Simulation summary

DFT (r2SCAN) run on La7In3 (space group Immm) finished: mean Bader charge (La) = 0.72 e, mean Bader charge (In) = -1.68 e